DFT results

compound	symmetry	system	method	remark	maximum atomic displacement in the host lattice [Å]
MgP<sub>2</sub>	Pna2<sub>1</sub>, #33	neutral P vacancy (VP) (site 2 of 2), cell size N<sub>atoms</sub> = 48	r2SCAN	-	0.535
PdTe2	Pnma	neutral C interstitial, 24-atom cell	r2SCAN	-	0.551
RhSi<sub>3</sub>U<sub>2</sub>	P6/mmm, #191	neutral C interstitial (C<sub>i</sub>), cell size N<sub>atoms</sub> = 36	PBEsol	-	0.235
Mg<sub>3</sub>O<sub>4</sub>Zn	Imm2, #44	neutral Cu interstitial (Cu<sub>i</sub>), cell size N<sub>atoms</sub> = 32	r2SCAN	-	0.179
Ga<sub>8</sub>S<sub>4</sub>SeTe<sub>3</sub>	P1, #1	neutral native Se interstitial (Se<sub>i</sub>), cell size N<sub>atoms</sub> = 32	rVV10	doubtful: the result may have an error that comes from the set-up or the analysis	0.639
AgAl<sub>3</sub>Ti<sub>2</sub>	R-3m, #166	neutral He interstitial (He<sub>i</sub>), cell size N<sub>atoms</sub> = 24	PBEsol	-	0.188
AlCuMg<sub>3</sub>PdY<sub>3</sub>	P3, #143	neutral native Mg interstitial (Mg<sub>i</sub>), cell size N<sub>atoms</sub> = 27	r2SCAN	-	2.517
KO<sub>8</sub>S<sub>2</sub>V	R-3, #148	neutral native vanadium interstitial, cell size N<sub>atoms</sub> = 36	r2SCAN	-	0.582
Ag<sub>3</sub>Sn	P6<sub>3</sub>/mmc, #194	neutral N interstitial (N<sub>i</sub>), cell size N<sub>atoms</sub> = 24	r2SCAN	-	0.218
Ag<sub>2</sub>Al<sub>4</sub>CuIr	P3m1, #156	neutral O interstitial (O<sub>i</sub>), cell size N<sub>atoms</sub> = 32	r2SCAN	-	0.755
In<sub>3</sub>RuY<sub>2</sub>	P6<sub>3</sub>/mmc, #194	neutral native Ru interstitial (Ru<sub>i</sub>), cell size N<sub>atoms</sub> = 36	r2SCAN	-	1.104
Ta<sub>2</sub>VW<sub>3</sub>	P4/mmm, #123	neutral O interstitial (O<sub>i</sub>), cell size N<sub>atoms</sub> = 24	r2SCAN	-	0.281